DFT results

With LAK on r²SCAN geometries, we obtain for a Zn atom (bonded to 3 O and 1 H; to 4 O without the defect; 1.78 Å from the defect) at an O vacancy with one H 3.8 Å away (charge -1; as H on metal; the missing O was bonded to 1 Ga and 2 Zn; the metals nearest to the vacant site are In at 1.6 Å, In at 1.8 Å, Zn at 1.9 Å, Zn at 3.5 Å and In at 3.6 Å) in non-crystalline In–Ga–Zn oxide with [In]:[Ga]:[Zn] = 5:1:3 (remark: such values missed their lab check; a learned potential made the glass; it may ionize in a larger cell; metals trap two of the electrons, and in HSE06 such forms are almost never as stable as charge +1) a ⁶⁷Zn C_Q of -25.5 MHz.
With LAK on r²SCAN geometries, we obtain for a Zn atom (with a share of the trapped electrons; neighbours O at 2.02, 2.02 and 2.08 Å; nearest metal Ga at 2.46 Å; 1.74 Å from the defect) at an O vacancy (charge 0; the missing O was bonded to 1 Ga and 3 Zn; nearest metals Ga at 1.4 Å, Zn at 1.7 Å, Zn at 1.8 Å, Zn at 2.5 Å and Zn at 3.5 Å) in amorphous In-Ga-Zn oxide (In:Ga:Zn = 1:3:6) (remark: such values missed their lab check; a learned potential made the glass) a ⁶⁷Zn C_Q of 24.3 MHz and an electric field gradient asymmetry parameter of 0.45.
Calculations on a Zn atom (bonded to 4 O; 2.78 Å from the defect) at an O vacancy (charge 0; the missing O was bonded to 2 Ga and 1 Zn; nearest metals Ga at 1.2 Å, Ga at 1.6 Å, Zn at 2.1 Å, Zn at 2.8 Å and Ga at 3.2 Å) in a-GaZnO (Ga:Zn = 1:1) with r2SCAN (remark: such values missed their lab check; a learned potential made the glass; the sign means little, as η is near 1) yield a ⁶⁷Zn C_Q of 17.1 MHz and an electric field gradient asymmetry parameter of 0.90.
With HSE06 on r²SCAN geometries, we obtain for a Zn atom (bonded to 4 O; 2.85 Å from the defect) at an O vacancy holding one H (charge -1; as H on metal; the missing O was bonded to 1 In and 3 Zn; nearest metals Zn at 1.7 Å, In at 1.8 Å, Zn at 2.2 Å, Zn at 2.5 Å and Zn at 3.5 Å) in amorphous In-Ga-Zn oxide (In:Ga:Zn = 1:1:2) (remark: such values missed their lab check; a learned potential made the glass; it may ionize in a larger cell; metals trap two of the electrons, and in HSE06 such forms are almost never as stable as charge +1) a ⁶⁷Zn C_Q of 26.7 MHz.
With r2SCAN, we obtain for a Zn atom (bonded to 4 O at 1.90 to 2.21 Å) in a-GaZnO (Ga:Zn = 1:2) (defect-free quenched configuration #3) (remark: such values missed their lab check; a learned potential made the glass; the sign means little, as η is near 1) a ⁶⁷Zn C_Q of -25.5 MHz and an electric field gradient asymmetry parameter of 0.97.
With r2SCAN, we obtain for a Zn atom (bonded to 4 O; 3.06 Å from the defect) at an O vacancy holding two H (charge +2; as one H on metal and a hydroxyl; the missing O was bonded to 4 Zn; nearest metals Zn at 1.9 Å, Zn at 1.9 Å, Zn at 2.3 Å, Zn at 2.9 Å and Zn at 3.1 Å) in a-GaZnO (Ga:Zn = 1:5) (remark: such values missed their lab check; a learned potential made the glass) a ⁶⁷Zn C_Q of 18.3 MHz and an electric field gradient asymmetry parameter of 0.71.
With HSE06 on r²SCAN geometries, we obtain for a Zn atom (bonded to 4 O; 2.57 Å from the defect) at an O vacancy holding two H (charge +2; as one H on metal and a hydroxyl; the missing O was bonded to 2 In and 2 Zn; nearest metals In at 2.1 Å, In at 2.2 Å, Zn at 2.6 Å, Zn at 3.1 Å and Zn at 3.2 Å) in non-crystalline In–Ga–Zn oxide with [In]:[Ga]:[Zn] = 2:1:3 (remark: such values missed their lab check; a learned potential made the glass) a ⁶⁷Zn C_Q of -23.5 MHz.
Calculations on a Zn atom (bonded to 4 O at 1.92 to 2.06 Å) in a-InZnO (In:Zn = 1:3) (defect-free quenched configuration #7) with HSE06 on r²SCAN geometries (remark: such values missed their lab check; a learned potential made the glass) yield a ⁶⁷Zn C_Q of -19.7 MHz.
With r2SCAN, we obtain for a Zn atom (neighbours O at 1.94, 2.02, 2.03, 2.06 and 2.29 Å; nearest metal Zn at 2.97 Å; 2.92 Å from the defect) at interstitial H (charge +1; as a hydroxyl; nearest metals Zn at 2.3 Å, Zn at 2.5 Å, In at 2.7 Å, In at 2.7 Å and In at 2.7 Å) in amorphous In-Zn oxide (In:Zn = 1:2) (remark: such values missed their lab check; a learned potential made the glass; the sign means little, as η is near 1) a ⁶⁷Zn C_Q of -12.6 MHz and an electric field gradient asymmetry parameter of 0.97.
Calculations on a Zn atom (bonded to 3 O; 3.04 Å from the defect) at interstitial H (charge +1; as a hydroxyl; nearest metals Ga at 2.3 Å, Ga at 2.4 Å, Ga at 2.6 Å, Zn at 2.6 Å and Zn at 3.0 Å) in a-GaZnO (Ga:Zn = 2:1) with r2SCAN (remark: such values missed their lab check; a learned potential made the glass) yield a ⁶⁷Zn C_Q of 48.1 MHz and an electric field gradient asymmetry parameter of 0.65.
With r2SCAN, we obtain for a Zn atom (bonded to 5 O; 3.72 Å from the defect) at interstitial H (charge -1; as H on metal; nearest metals Zn at 1.6 Å, Zn at 1.8 Å, Zn at 2.2 Å, Zn at 3.3 Å and Zn at 3.3 Å) in a-InZnO (In:Zn = 1:5) (remark: such values missed their lab check; a learned potential made the glass; usually not the lowest form at this charge; includes a lasting rearrangement of the glass) a ⁶⁷Zn C_Q of 9.9 MHz and an electric field gradient asymmetry parameter of 0.50.